DFT results

We ran r2SCAN on the Cu vacancy on Al/Cu-terminated D513 Cu2Al3(10-10) (lowest-energy termination, no surface reconstruction) (remark: not checked against measurements; its lowest form is Cu vacancy plus Al on Cu's site plus Cu on Al's site; this ideal face wouldn't be stable in equilibrium) and found that its jump attempt frequency along [010] in Vineyard's harmonic transition state theory is 22 THz and its magnitude of the imaginary phonon frequency at the diffusion saddle point, along [010] is 1.6 THz.
When the Lu adatom on LuSi(001) (CrB prototype, Lu/Si termination) (non-reconstructed surface) is calculated with r2SCAN (remark: not checked against measurements; uses lower magnetic states in which it wasn't relaxed; this ideal face wouldn't be stable in equilibrium), the Vineyard frequency prefactor, [100] crossing hop is 8.6 THz and the absolute value of the imaginary vibrational frequency at the transition state, across [100] is 0.6 THz.